DFT results

Compound & Space group & Case & Functional & Remark & Result \\
\hline
beta-indium monoselenide & P6_3/mmc, #194 & (0001)-plane biaxial strain: +1.5% & PBEsol+D3(BJ) & - & E(ε) − E(0) 3.086 meV per atom; average in-plane normal stress (+ tensile, − compressive) 1.141 GPa \\
zirconium tantalum niobium nitride (ZrTaNbN3) & Imm2, #44 & - & rev-vdW-DF2 & doubtful: it includes the strain energy of another functional's geometry & enthalpy of formation -1.47 eV per atom \\
barium zirconium titanium oxide (Ba2ZrTiO6) & Pmm2, #25 & under 9 GPa & HSE & - & theoretical smallest direct gap 4.205 eV \\
monoclinic hafnium oxide & P2_1/c, #14 & biaxially strained by -1.5% in the (100) plane, cell otherwise fixed & optB86b-vdW & - & electron effective mass m* 1.41 m₀ \\